amorphous In-Zn-O with In:Zn = 2:1, Zn atom (bonded to 4 O; 3.96 Å from the defect) at an O vacancy (charge +2; the missing O was bonded to 3 In; nearest metals In at 2.0 Å, In at 2.5 Å, In at 3.4 Å, In at 3.5 Å and In at 3.7 Å) | r²SCAN (remark: such values missed their lab check; a learned potential made the glass) | ⁶⁷Zn quadrupole coupling C_Q (eQV_zz/h) 21.5 MHz | asymmetry ηQ of the quadrupole coupling tensor 0.43
alpha-quartz silica (P3221, No. 154), lithium-magnesium pair (Li_i–Mg_Si), overall spin moment 1 μB when the defect charge is +2, 2 μB when it is +1, metastable arrangement when it is +1 | HISS (remark: it has rearranged away from the named sites; the same atoms are lower as another defect; this method missed its lab check) | ε(2+/+) − Ev 1.44 eV | Ec − ε(2+/+) 7.54 eV
c-silicon, selenium-gold pair (Se_Si–Au_Si), charge +1, spin 1, about C3v symmetry, nucleus: Si with 4 Si at 2.34 to 2.36 Å, 3.86 Å from the atom with the most spin, mean of 6 alike | r2SCAN on HSE06 geometries (remark: the ground state is unsure) | Voronoi atomic spin population ρ 0.041 electrons
w-aluminum nitride, calcium-boron pair (Ca_Al–B_Al), charge +1, spin 1, about C1 symmetry, nucleus: Al with 4 N at 1.83 to 1.91 Å, 1.91 Å from the atom with the most spin | DD-PBE0 on HSE06 geometries (remark: the isotropic part lacks core polarization) | ²⁷Al Fermi contact coupling A_iso -12.8 MHz | ²⁷Al dipolar hyperfine coupling b (A∥ = a_iso + 2b) 0.72 MHz
the aqueous cleavage of the B-O bond of B(OH)F-OSi(OH)3 (a cluster model of borosilicate glass) by two HF, 3 further explicit waters, etchant at 1 mol/L, its parts already together, associative path | ωB97M-V/SMD//B3LYP-D4 (remark: this method missed its lab check; rough, as its top isn't a saddle; a lower path may exist) | Gibbs free energy barrier at 25 °C (largest rise from the reactants or any preceding minimum) 41.0 kJ mol⁻¹ | log10 of the Eyring rate constant per bond (s⁻¹) at 25 °C and 1 M preassociated etchant 5.6
ordered Hf0.5Zr0.5O2 (Pc, No. 7), yttrium-nitrogen pair (Y_Hf–N_O), polar orthorhombic phase, Hf and Zr in alternate (001) planes, charge +3, spin 1/2, on the O site with 2 Hf and 1 Zr at a mean 2.11 Å, about C1 symmetry, nucleus: O with 1 N at 1.35 Å, 1 Hf at 2.23 Å, 1 Zr at 2.34 Å and 1 Y at 2.45 Å, 1.35 Å from the atom with the most spin | HSE06 | p-orbital spin population in the atom's PAW sphere 0.095 electrons
exchange reaction Ti(C2H5)2F2(g) + Zn(C2H5)2(g) → Ti(C2H5)3F(g) + Zn(C2H5)F(g) | PBE0-D3(BJ)//ωB97X-D3(BJ) (remark: not checked against measurements) | H(products) − H(reactants) at 298 K 106.6 kJ mol⁻¹
HfN (hafnium nitride) (Fm-3m, No. 225), vacancy-mediated iron diffusion, replacing hafnium, with a hafnium-site vacancy as its partner | PBEsol on r2SCAN geometries (remark: not checked against measurements) | Eb(solute–vacancy), with Eb > 0 for attraction 0.02 eV
bare Mo(110), ordered monolayer of the carboxylic acid C12H25NO2 (R-COOH → RCOO* + ½ H2, R = 11-aminoundecyl), 4.09 molecules per nm², 2 per cell | rev-vdW-DF2 (remark: not checked against measurements; a carboxylate has bent over, and binds through its carbon too) | reaction energy per molecule relative to the uncoated surface and gas-phase molecules (negative = favorable) -3.25 eV | energy change per unit area on reaction of the gas with the uncoated surface (negative if energy is released) -13.3 eV/nm²
monoclinic hafnium oxide (P21/c, No. 14), tin-carbon pair (Sn_Hf–C_O), O site surrounded by 3 Hf atoms averaging 2.08 Å away, m_tot(q = +3) = 1 μB, m_tot(q = +2) = 0 μB | HISS (remark: it has rearranged away from the named sites; one charge is never the lowest (negative U); such values missed their lab check) | emission FWHM at 0 K for electron capture in charge state +3 0.64 eV
clean (111)-oriented Cu2O surface, C atom (bonded to 3 C and Ru; one of 2 alike) of intact adsorbed Ru(EtCp)2, adsorbed at an areal density of 0.81/nm² | HSE06 ΔSCF on r2SCAN+rVV10 geometries (remark: its lab check passed, but had no case like this; another termination may be more stable; the surface is metastable, as it has a lower form; less sure, as electrons probably drifted into a level that the hole pulls down) | C 1s binding energy (referenced to the vacuum level of the adsorbate-free surface, calibrated to one measured line) 290.39 eV
TiAl3 (titanium trialuminide) (I4/mmm, No. 139), D0₂₂, (010)[100] shear, other stress components relaxed | r²SCAN | elastic strain energy per atom at a shear strain of 21% 257.6 meV atom⁻¹ | elastic strain energy per atom at a shear strain of 24.5% 330.0 meV atom⁻¹ | elastic strain energy per atom at a shear strain of 28% 400.9 meV atom⁻¹
amorphous In-Ga-O with In:Ga = 2:1, In atom (bonded to 6 O; 3.00 Å from the defect) at interstitial H (charge +1; as a hydroxyl; nearest metals In at 2.3 Å, In at 2.5 Å, In at 2.8 Å, In at 2.8 Å and In at 2.8 Å) | r²SCAN (remark: not checked against measurements; a learned potential made the glass; without the cell's charged background, about 0.2 eV higher per unit of positive charge; with the core hole its sign may differ) | initial-state In 1s core-level binding energy shift relative to the In average in the defect-free film 0.08 eV | In 1s BE shift (initial state only, same atom, defective minus pristine) -0.21 eV
monoclinic zirconia (P21/c, No. 14), silicon-carbon pair (Si_Zr–C_O), charge -2, at a 4-fold site of O, C1 symmetry, local vibrational mode: the 2nd highest of 2 | r²SCAN (remark: its lab check passed, but had no case like this; the structure may be metastable in r2SCAN; may lie within the host's longitudinal optical band) | Δω_harm (²⁸Si→³⁰Si at defect Si) -3.6 cm^-1 | harmonic isotope shift ν(¹³C) − ν(¹²C) for substitution of the defect C atom -15.5 cm^-1 | harmonic isotopic shift on replacing ¹⁶O with ¹⁸O at a site 1.66 Å from the defect's Si -28.3 cm^-1
γ-InSe in space group R3m with Si on 3.12% of its In sites, N(Si) = 5.3×10²⁰ cm⁻³, bulk van der Waals crystal, ordered neutral dopants on the site next to 3 Se and 1 In in the layer's upper half along z, lattice fixed at undoped-host r2SCAN+rVV10 values, 3m site, without spin-orbit coupling | TASK on r2SCAN+rVV10 geometries (remark: the same calculation in HSE06 missed its lab check; another form is close in energy, and other methods may prefer it) | BM shift (undoped host, RBA, same electron density n) 0.831 eV | Drude effective mass of the dopant-free host with as many conduction electrons, modelled with rigid bands 0.398 mₑ | unscreened plasma frequency ħω_p (rigid-band model of the undoped host, same electron density) 1.36 eV
SiGe (F-43m) with 6.25% of the Ge atoms replaced by O (1.5×10²¹ cm⁻³), ordered alloy, periodic array of neutral dopants, at the undoped r2SCAN lattice, site symmetry mm2, no spin-orbit coupling | TASK on r2SCAN geometries (remark: not checked against measurements; the host is distorted throughout the cell; its carriers are neither clearly free nor bound; the valence band edge is ill-defined) | calculated mean energy of the in-gap impurity band above the valence band maximum 0.62 eV | calculated lower edge of the in-gap impurity band relative to the VBM 0.33 eV | calculated in-gap impurity band top (VBM = 0) 1.08 eV | fractional occupation of the impurity band in the band gap 0.0 % | fraction of the in-gap impurity band localized on O 2 % | fraction of the in-gap impurity band localized on the nearest neighbors of O 42 %